Simulation summary

Compound & System & Theory & Remark & Result \\
\hline
Ga–Kr pair (neutral atoms, isolated) & lowest electronic state found, classical scattering, repulsive part of the potential, vs. center-of-mass energy & scalar-relativistic PBE0 & not checked against measurements & diffusion cross-section Q⁽¹⁾ at E = 100 eV 4.17 Å²; diffusion cross-section Q⁽¹⁾ at E = 300 eV 2.50 Å²; diffusion cross-section Q⁽¹⁾ at E = 1000 eV 1.39 Å²; diffusion cross-section Q⁽¹⁾ at E = 3000 eV 0.722 Å² \\
S–Sb pair (neutral atoms, isolated) & lowest electronic state found, classical scattering, repulsive part of the potential, vs. center-of-mass energy & scalar-relativistic Hartree-Fock & not checked against measurements & diffusion cross-section Q⁽¹⁾ at E = 100 eV 4.40 Å²; diffusion cross-section Q⁽¹⁾ at E = 300 eV 2.58 Å²; diffusion cross-section Q⁽¹⁾ at E = 1000 eV 1.34 Å²; diffusion cross-section Q⁽¹⁾ at E = 3000 eV 0.641 Å² \\
Fe–Ir pair (neutral atoms, isolated) & lowest electronic state found, classical scattering, repulsive part of the potential, vs. center-of-mass energy & scalar-relativistic r²SCAN & not checked against measurements & diffusion cross-section Q⁽¹⁾ at E = 100 eV 4.00 Å²; diffusion cross-section Q⁽¹⁾ at E = 300 eV 2.66 Å²; diffusion cross-section Q⁽¹⁾ at E = 1000 eV 1.57 Å²; diffusion cross-section Q⁽¹⁾ at E = 3000 eV 0.877 Å² \\
B–Hf pair (neutral atoms, isolated) & lowest electronic state found, classical scattering, repulsive part of the potential, vs. center-of-mass energy & scalar-relativistic MP2 & not checked against measurements; less sure, as one determinant describes the pair poorly & diffusion cross-section Q⁽¹⁾ at E = 100 eV 2.47 Å²; diffusion cross-section Q⁽¹⁾ at E = 300 eV 1.45 Å²; diffusion cross-section Q⁽¹⁾ at E = 1000 eV 0.697 Å²; diffusion cross-section Q⁽¹⁾ at E = 3000 eV 0.318 Å² \\
S–Zn pair (neutral atoms, isolated) & lowest electronic state found, classical scattering, repulsive part of the potential, vs. center-of-mass energy & scalar-relativistic r²SCAN & not checked against measurements & diffusion cross-section Q⁽¹⁾ at E = 100 eV 3.04 Å²; diffusion cross-section Q⁽¹⁾ at E = 300 eV 1.81 Å²; diffusion cross-section Q⁽¹⁾ at E = 1000 eV 0.958 Å²; diffusion cross-section Q⁽¹⁾ at E = 3000 eV 0.453 Å² \\
F–Nb pair (neutral atoms, isolated) & lowest electronic state found, classical scattering, repulsive part of the potential, vs. center-of-mass energy & scalar-relativistic CCSD(T) & not checked against measurements & diffusion cross-section Q⁽¹⁾ at E = 100 eV 2.68 Å²; diffusion cross-section Q⁽¹⁾ at E = 300 eV 1.65 Å²; diffusion cross-section Q⁽¹⁾ at E = 1000 eV 0.846 Å² \\
an isolated pair of neutral V and Ge atoms & lowest electronic state found, classical scattering by the repulsive part of the potential, by centre-of-mass energy & scalar-relativistic PBE0 & not checked against measurements & diffusion cross-section Q⁽¹⁾ at E = 100 eV 3.68 Å²; diffusion cross-section Q⁽¹⁾ at E = 300 eV 2.23 Å²; diffusion cross-section Q⁽¹⁾ at E = 1000 eV 1.12 Å²; diffusion cross-section Q⁽¹⁾ at E = 3000 eV 0.574 Å² \\
H–Ar pair (neutral atoms, isolated) & lowest electronic state found, classical scattering, repulsive part of the potential, vs. center-of-mass energy & scalar-relativistic LDA & not checked against measurements & diffusion cross-section Q⁽¹⁾ at E = 100 eV 0.792 Å²; diffusion cross-section Q⁽¹⁾ at E = 300 eV 0.325 Å²; diffusion cross-section Q⁽¹⁾ at E = 1000 eV 0.0903 Å²; diffusion cross-section Q⁽¹⁾ at E = 3000 eV 0.0234 Å² \\
Cu–Sr pair (neutral atoms, isolated) & lowest electronic state found, classical scattering, repulsive part of the potential, vs. center-of-mass energy & scalar-relativistic PBE0 & not checked against measurements & diffusion cross-section Q⁽¹⁾ at E = 100 eV 3.85 Å²; diffusion cross-section Q⁽¹⁾ at E = 300 eV 2.41 Å²; diffusion cross-section Q⁽¹⁾ at E = 1000 eV 1.37 Å²; diffusion cross-section Q⁽¹⁾ at E = 3000 eV 0.716 Å² \\
Mg–Ga pair (neutral atoms, isolated) & lowest electronic state found, classical scattering, repulsive part of the potential, vs. center-of-mass energy & scalar-relativistic MP2 & not checked against measurements & diffusion cross-section Q⁽¹⁾ at E = 100 eV 2.94 Å²; diffusion cross-section Q⁽¹⁾ at E = 300 eV 1.74 Å²; diffusion cross-section Q⁽¹⁾ at E = 1000 eV 0.843 Å²; diffusion cross-section Q⁽¹⁾ at E = 3000 eV 0.386 Å² \\
He–Mo pair (neutral atoms, isolated) & lowest electronic state found, classical scattering, repulsive part of the potential, vs. center-of-mass energy & scalar-relativistic CCSD(T) & not checked against measurements & diffusion cross-section Q⁽¹⁾ at E = 100 eV 1.60 Å²; diffusion cross-section Q⁽¹⁾ at E = 300 eV 0.811 Å²; diffusion cross-section Q⁽¹⁾ at E = 1000 eV 0.325 Å²; diffusion cross-section Q⁽¹⁾ at E = 3000 eV 0.113 Å² \\
Ar–In pair (neutral atoms, isolated) & lowest electronic state found, classical scattering, repulsive part of the potential, vs. center-of-mass energy & scalar-relativistic CCSD(T) & not checked against measurements & diffusion cross-section Q⁽¹⁾ at E = 100 eV 4.45 Å²; diffusion cross-section Q⁽¹⁾ at E = 300 eV 2.59 Å²; diffusion cross-section Q⁽¹⁾ at E = 1000 eV 1.36 Å²; diffusion cross-section Q⁽¹⁾ at E = 3000 eV 0.667 Å² \\
Na–Zr pair (neutral atoms, isolated) & lowest electronic state found, classical scattering, repulsive part of the potential, vs. center-of-mass energy & scalar-relativistic MP2 & not checked against measurements; less sure, as one determinant describes the pair poorly & diffusion cross-section Q⁽¹⁾ at E = 100 eV 3.46 Å²; diffusion cross-section Q⁽¹⁾ at E = 300 eV 1.90 Å²; diffusion cross-section Q⁽¹⁾ at E = 1000 eV 0.945 Å²; diffusion cross-section Q⁽¹⁾ at E = 3000 eV 0.435 Å² \\
an isolated pair of neutral P and Ge atoms & lowest electronic state found, classical scattering by the repulsive part of the potential, by centre-of-mass energy & scalar-relativistic r²SCAN & not checked against measurements & diffusion cross-section Q⁽¹⁾ at E = 100 eV 3.25 Å²; diffusion cross-section Q⁽¹⁾ at E = 300 eV 1.89 Å²; diffusion cross-section Q⁽¹⁾ at E = 1000 eV 0.975 Å²; diffusion cross-section Q⁽¹⁾ at E = 3000 eV 0.456 Å² \\
N–Si pair (neutral atoms, isolated) & lowest electronic state found, classical scattering, repulsive part of the potential, vs. center-of-mass energy & scalar-relativistic ωB97M-V & not checked against measurements & diffusion cross-section Q⁽¹⁾ at E = 100 eV 1.96 Å²; diffusion cross-section Q⁽¹⁾ at E = 300 eV 0.980 Å²; diffusion cross-section Q⁽¹⁾ at E = 1000 eV 0.410 Å² \\
an isolated pair of neutral I and Hf atoms & lowest electronic state found, classical scattering by the repulsive part of the potential, by centre-of-mass energy & scalar-relativistic LDA & not checked against measurements & diffusion cross-section Q⁽¹⁾ at E = 100 eV 5.77 Å²; diffusion cross-section Q⁽¹⁾ at E = 300 eV 3.68 Å²; diffusion cross-section Q⁽¹⁾ at E = 1000 eV 2.08 Å²; diffusion cross-section Q⁽¹⁾ at E = 3000 eV 1.17 Å² \\
an isolated pair of neutral Br and La atoms & lowest electronic state found, classical scattering by the repulsive part of the potential, by centre-of-mass energy & scalar-relativistic Hartree-Fock & not checked against measurements & diffusion cross-section Q⁽¹⁾ at E = 100 eV 5.76 Å²; diffusion cross-section Q⁽¹⁾ at E = 300 eV 3.48 Å²; diffusion cross-section Q⁽¹⁾ at E = 1000 eV 1.84 Å²; diffusion cross-section Q⁽¹⁾ at E = 3000 eV 0.967 Å² \\
Mn–Ga pair (neutral atoms, isolated) & lowest electronic state found, classical scattering, repulsive part of the potential, vs. center-of-mass energy & scalar-relativistic PBE0 & not checked against measurements & diffusion cross-section Q⁽¹⁾ at E = 100 eV 3.60 Å²; diffusion cross-section Q⁽¹⁾ at E = 300 eV 2.18 Å²; diffusion cross-section Q⁽¹⁾ at E = 1000 eV 1.12 Å²; diffusion cross-section Q⁽¹⁾ at E = 3000 eV 0.577 Å² \\
Mn–Pt pair (neutral atoms, isolated) & lowest electronic state found, classical scattering, repulsive part of the potential, vs. center-of-mass energy & scalar-relativistic PBE0 & not checked against measurements & diffusion cross-section Q⁽¹⁾ at E = 100 eV 4.16 Å²; diffusion cross-section Q⁽¹⁾ at E = 300 eV 2.71 Å²; diffusion cross-section Q⁽¹⁾ at E = 1000 eV 1.57 Å²; diffusion cross-section Q⁽¹⁾ at E = 3000 eV 0.872 Å² \\
an isolated pair of neutral Be atoms & lowest electronic state found, classical scattering by the repulsive part of the potential, by centre-of-mass energy & scalar-relativistic MP2 & not checked against measurements & diffusion cross-section Q⁽¹⁾ at E = 100 eV 0.817 Å²; diffusion cross-section Q⁽¹⁾ at E = 300 eV 0.327 Å²; diffusion cross-section Q⁽¹⁾ at E = 1000 eV 0.0940 Å²; diffusion cross-section Q⁽¹⁾ at E = 3000 eV 0.0229 Å² \\
an isolated pair of neutral As and Ag atoms & lowest electronic state found, classical scattering by the repulsive part of the potential, by centre-of-mass energy & scalar-relativistic ωB97M-V & not checked against measurements & diffusion cross-section Q⁽¹⁾ at E = 100 eV 4.48 Å²; diffusion cross-section Q⁽¹⁾ at E = 300 eV 2.91 Å²; diffusion cross-section Q⁽¹⁾ at E = 1000 eV 1.60 Å²; diffusion cross-section Q⁽¹⁾ at E = 3000 eV 0.841 Å² \\
Mo–Lu pair (neutral atoms, isolated) & lowest electronic state found, classical scattering, repulsive part of the potential, vs. center-of-mass energy & scalar-relativistic r²SCAN & not checked against measurements & diffusion cross-section Q⁽¹⁾ at E = 100 eV 4.69 Å²; diffusion cross-section Q⁽¹⁾ at E = 300 eV 3.13 Å²; diffusion cross-section Q⁽¹⁾ at E = 1000 eV 1.85 Å²; diffusion cross-section Q⁽¹⁾ at E = 3000 eV 1.04 Å² \\
an isolated pair of neutral Xe and Re atoms & lowest electronic state found, classical scattering by the repulsive part of the potential, by centre-of-mass energy & scalar-relativistic CCSD(T) & not checked against measurements & diffusion cross-section Q⁽¹⁾ at E = 100 eV 5.99 Å²; diffusion cross-section Q⁽¹⁾ at E = 300 eV 3.86 Å²; diffusion cross-section Q⁽¹⁾ at E = 1000 eV 2.20 Å²; diffusion cross-section Q⁽¹⁾ at E = 3000 eV 1.23 Å² \\
Rh–Lu pair (neutral atoms, isolated) & lowest electronic state found, classical scattering, repulsive part of the potential, vs. center-of-mass energy & scalar-relativistic CCSD(T) & not checked against measurements; less sure, as one determinant describes the pair poorly & diffusion cross-section Q⁽¹⁾ at E = 100 eV 4.64 Å²; diffusion cross-section Q⁽¹⁾ at E = 300 eV 3.15 Å² \\